First-principles data

Q: What does BEEF-vdW give for Ir on the Bi site (site 2 of 2) in rhombohedral barium bismuthate [R-3, no. 148] (1 out of 8)?
A: The net spin magnetic moment per cell is 2 μB and the highest spin moment of any atom is 1.179 μB.

Q: What does DFT-LDA give for Se substituting for B (Se(B)) in hexagonal magnesium boronitride (substituted fraction x = 1/8)?
A: The net spin magnetic moment per cell is 1 μB and the highest spin moment of any atom is 0.396 μB.

Task: estimate the r2SCAN meta-GGA result for Si substituting for Sb (Si(Sb)) in KBaSb [F-43m, No. 216] (substituted fraction x = 1/8).
Answer: net spin magnetic moment per cell 1 μB

Task: estimate the HSE06 hybrid DFT result for a neutral Zn antisite on the Se site (Zn(Se)) (site 2 of 3) in Zn2SSe [P1, No. 1] (36-atom supercell) (remark: doubtful).
Answer: net spin magnetic moment per cell 2 μB

Task: estimate the r2SCAN meta-GGA result for Mg substituting for Ti in LiNbO3-type ZnTiO3 [R3c] (12.5% Mg).
Answer: net spin magnetic moment per cell 2 μB and highest spin moment of any atom 0.171 μB

Task: estimate the r2SCAN+D3(BJ)-ATM result for Ti substituting for Ac (Ti(Ac)) in RbNa2AcI6 [R3, No. 146] (substituted fraction x = 1/4).
Answer: net spin magnetic moment per cell 1 μB and highest spin moment of any atom 1.001 μB

Q: What does DFT-LDA give for a neutral Sb vacancy (V(Sb)) in K4Ag2SbBi [Amm2, No. 38] (32-atom supercell) (remark: doubtful)?
A: The net spin magnetic moment per cell is 0.322 μB and the highest spin moment of any atom is 0.028 μB.

Q: What does DFT (PBEsol) give for Cl substituting for C (Cl(C)) in 3C-carborundum (substituted fraction x = 1/27) (remark: doubtful)?
A: The net spin magnetic moment per cell is 0.404 μB and the highest spin moment of any atom is 0.005 μB.

Task: estimate the r2SCAN meta-GGA result for a neutral Si vacancy (next to 3 C and 1 Ge) in Ge5Si5C2 [P3m1] (36-atom cell) (remark: doubtful: the moment doesn't fit the electron count, so bands are partly filled on this k-mesh).
Answer: net spin magnetic moment per cell 1.251 μB and highest spin moment of any atom 0.182 μB

Task: estimate the r2SCAN meta-GGA result for O substituting for N (site 1 of 4) in GaAl4BN6 [P3] (1 in 18).
Answer: net spin magnetic moment per cell 1 μB and highest spin moment of any atom 0.157 μB

Q: What does DFT-LDA give for W substituting for Si (W(Si)) in MgCu2SiSe4 [Pmn2_1, No. 31] (12.5% W substitution)?
A: The net spin magnetic moment per cell is 2 μB and the highest spin moment of any atom is 1.409 μB.

Task: estimate the r2SCAN meta-GGA result for a neutral Si vacancy (V(Si)) in HfGe2SiO8 [Pm, No. 6] (48-atom supercell).
Answer: net spin magnetic moment per cell 4 μB and highest spin moment of any atom 0.670 μB

Task: estimate the DD-r2SCANH result for Mg substituting for Ti (Mg(Ti)) in tetragonal perovskite barium metatitanate (25% Mg substitution) (remark: doubtful).
Answer: net spin magnetic moment per cell 0.250 μB and highest spin moment of any atom 0.046 μB

Task: estimate the r2SCAN meta-GGA result for Br substituting for I (site 1 of 2) in Y7RuI12 [R-3] (1 in 24) (remark: doubtful: two programs disagree under PBEsol).
Answer: net spin magnetic moment per cell 1.996 μB

Task: estimate the vdW-DF2 result for a neutral Mn vacancy (V(Mn)) (site 2 of 2) in SrMnBi2 [C2, No. 5] (32-atom supercell) (remark: doubtful: the moment doesn't fit the electron count, so bands are partly filled on this k-mesh).
Answer: net spin magnetic moment per cell 3.27 μB and highest spin moment of any atom 3.517 μB

Q: What does r2SCAN meta-GGA give for Sc substituting for Ba (Sc(Ba)) in cubic barium zirconium oxide (substituted fraction x = 1/8) (remark: doubtful)?
A: The net spin magnetic moment per cell is 0.956 μB.